r²SCAN on HSE06 geometries run on cubic Y2O3, V_O–Si_Y center, charge +2, spin 1/2, on the Y site with 6 O at a mean 2.28 Å, about C1 symmetry, nucleus: Y with 5 O at 2.20 to 2.51 Å, 4.01 Å from the atom with the most spin (remark: hardly checked against measurements for such a metal; the orbital term is left out, and may be large; the isotropic part lacks core polarization) finished: A_iso(⁸⁹Y) = -67.6 MHz, A_dip(⁸⁹Y) (A∥ = A_iso + 2A_dip) = -6.16 MHz